Task: estimate the r2SCAN meta-GGA result for GeMgSb<sub>2</sub>Zn (P-6m2) (at 0.5 GPa).
Answer: density of states within about 0.2 eV of the Fermi level 0.349 states/eV per atom

Q: What does DFT (PBE) give for cubic perovskite NbO<sub>3</sub>Sr (Pm-3m) (-0.5% [110] uniaxial strain)?
A: The density of states within about 0.2 eV of the Fermi level is 0.251 states/eV per atom, the energy relative to the unstrained cell is 0.198 meV/atom and the uniaxial stress, positive in tension is -0.875 GPa.

Task: estimate the DFT (PBE) result for B2 MnRh.
Answer: density of states within about 0.2 eV of the Fermi level 0.762 states/eV per atom, spin polarisation near the Fermi level 77.13 % and largest spin moment on one atom 3.399 μB
Experimentally, MnRh (tetragonal CuAu (L1_0) type, P4/mmm) has an ordered moment of 2.3 μB (for Mn, 77 K, neutron diffraction).

Q: What does DFT (PBE) give for CaCu<sub>5</sub> (P6/mmm)?
A: The density of states within about 0.2 eV of the Fermi level is 0.420 states/eV per atom.

Task: estimate the RPBE result for NiPb3P4 (I-42m).
Answer: density of states within about 0.2 eV of the Fermi level 0.282 states/eV per atom

Task: estimate the AM05 result for Ga2TeS (P4/mmm).
Answer: density of states within about 0.2 eV of the Fermi level 0.320 states/eV per atom and mean Fermi velocity 9.374 10⁵ m/s

Q: What does LDA (VWN) give for B<sub>2</sub>GaSn (R-3m) (at 7.5 GPa)?
A: The density of states within about 0.2 eV of the Fermi level is 0.371 states/eV per atom and the mean Fermi velocity is 11.85 10⁵ m/s.

Task: estimate the r2SCAN meta-GGA result for FeMn<sub>2</sub>Ni (P4/mmm).
Answer: density of states within about 0.2 eV of the Fermi level 0.760 states/eV per atom, spin polarisation near the Fermi level -3.47 % and largest spin moment on one atom 3.734 μB

Task: estimate the RPBE result for In (Im-3m).
Answer: density of states within about 0.2 eV of the Fermi level 0.514 states/eV per atom, mean Fermi velocity 13.56 10⁵ m/s, elastic constant C11 30.12 GPa, elastic constant C12 30.75 GPa and elastic constant C44 8.13 GPa

Q: What does DFT (PBEsol) give for C<sub>5</sub>Nb<sub>2</sub>Si<sub>3</sub> (R3m) (at 4 GPa)?
A: The density of states within about 0.2 eV of the Fermi level is 0.245 states/eV per atom.

Q: What does DFT (PBE) give for Al<sub>2</sub>Li<sub>3</sub> (R-3m) ((0001) biaxial strain, ε = +2%)?
A: The density of states within about 0.2 eV of the Fermi level is 0.204 states/eV per atom, the energy relative to the unstrained cell is 5.265 meV/atom and the mean in-plane stress, positive in tension is 2.465 GPa.

Task: estimate the DFT (PBEsol) result for Zn (P6/mmm).
Answer: density of states within about 0.2 eV of the Fermi level 0.308 states/eV per atom

Q: What does DFT (PBE) give for InLuPd (P-62m) ((0001) biaxial strain, ε = -1%)?
A: The density of states within about 0.2 eV of the Fermi level is 0.622 states/eV per atom.

Q: What does r2SCAN meta-GGA give for Ta3W2C5 (R-3m) (at 6 GPa) (remark: doubtful)?
A: The density of states within about 0.2 eV of the Fermi level is 0.308 states/eV per atom.

Q: What does DFT (PBE) give for Te<sub>2</sub>Zr (P-3m1)?
A: The density of states within about 0.2 eV of the Fermi level is 0.339 states/eV per atom.

Q: What does DFT (PBEsol) give for MgO<sub>3</sub>Ta (Pm-3m)?
A: The density of states within about 0.2 eV of the Fermi level is 0.295 states/eV per atom.

Task: estimate the revPBE result for C<sub>2</sub>TaTi (R3m) ((0001) biaxial strain, ε = -1%).
Answer: density of states within about 0.2 eV of the Fermi level 0.360 states/eV per atom and mean Fermi velocity 4.867 10⁵ m/s

Task: estimate the r2SCAN meta-GGA result for HgTe (P6<sub>3</sub>/mmc) (remark: doubtful).
Answer: density of states within about 0.2 eV of the Fermi level 0.324 states/eV per atom

Q: What does DFT (PBE) give for Ge<sub>4</sub>Sn (I-4m2) (remark: doubtful)?
A: The density of states within about 0.2 eV of the Fermi level is 0.066 states/eV per atom.

Q: What does r2SCAN meta-GGA give for AlBP<sub>2</sub> (P-3m1)?
A: The density of states within about 0.2 eV of the Fermi level is 0.285 states/eV per atom.

Q: What does r2SCAN meta-GGA give for WAl2 (P6222) (on the lattice of WSi2)?
A: The density of states within about 0.2 eV of the Fermi level is 0.563 states/eV per atom, the elastic constant C11 is 478.8 GPa, the elastic constant C12 is 206.4 GPa, the elastic constant C13 is 139.5 GPa, the elastic constant C33 is 578.4 GPa and the elastic constant C44 is -189.0 GPa.

Q: What does DFT-LDA give for CuGeIn<sub>2</sub>O<sub>6</sub> (P-6m2) ((11-20)-plane biaxial strain: +3%, cell clamped out of plane) (remark: doubtful)?
A: The density of states within about 0.2 eV of the Fermi level is 0.151 states/eV per atom, the spin polarisation near the Fermi level is -6.43 % and the energy relative to the unstrained cell is 22.13 meV/atom.

Q: What does DFT (PBE) give for N<sub>5</sub>NbTi<sub>4</sub> (R-3m) (+1.5% [0001] uniaxial strain)?
A: The density of states within about 0.2 eV of the Fermi level is 0.391 states/eV per atom.

Task: estimate the PW91 result for B2 AlNi (+2% [111] uniaxial strain).
Answer: density of states within about 0.2 eV of the Fermi level 0.424 states/eV per atom, mean Fermi velocity 6.963 10⁵ m/s, energy relative to the unstrained cell 3.991 meV/atom and uniaxial stress, positive in tension 5.111 GPa

Q: What does DFT (PBE) give for Sr2TiZrS6 (P4/mmm)?
A: The density of states within about 0.2 eV of the Fermi level is 0.147 states/eV per atom.

Task: estimate the r2SCAN meta-GGA result for SrCaRu2O6 (Imm2) (+2% uniaxial strain along [100], other dimensions held).
Answer: density of states within about 0.2 eV of the Fermi level 0.281 states/eV per atom, spin polarisation near the Fermi level -99.85 % and largest spin moment on one atom 1.458 μB

Q: What does DFT (PBEsol) give for cubic Laves phase HfNi<sub>2</sub>?
A: The density of states within about 0.2 eV of the Fermi level is 0.621 states/eV per atom.

Task: estimate the RPBE result for CuFe<sub>2</sub>Ni<sub>5</sub> (Pmmm) ((001) biaxial strain, ε = +0.5%).
Answer: density of states within about 0.2 eV of the Fermi level 0.729 states/eV per atom, spin polarisation near the Fermi level -52.24 % and largest spin moment on one atom 2.952 μB

Q: What does DFT-LDA give for CaPb2 (P63/mmc) (-3% biaxial strain in the (0001) plane)?
A: The density of states within about 0.2 eV of the Fermi level is 0.502 states/eV per atom, the energy relative to the unstrained cell is 19.86 meV/atom and the mean in-plane stress, positive in tension is -2.552 GPa.

Task: estimate the DFT (PBE) result for C<sub>4</sub>NbW<sub>3</sub> (Imm2) ((100)-plane biaxial strain: +3%, cell clamped out of plane).
Answer: density of states within about 0.2 eV of the Fermi level 0.409 states/eV per atom, energy relative to the unstrained cell 49.83 meV/atom and mean in-plane stress, positive in tension 23.20 GPa

Q: What does r2SCAN meta-GGA give for HfN<sub>3</sub>Ta<sub>2</sub> (P-3m1)?
A: The density of states within about 0.2 eV of the Fermi level is 0.354 states/eV per atom.

Q: What does optB86b-vdW give for SnSi2CGe2 (Imm2)?
A: The density of states within about 0.2 eV of the Fermi level is 0.234 states/eV per atom.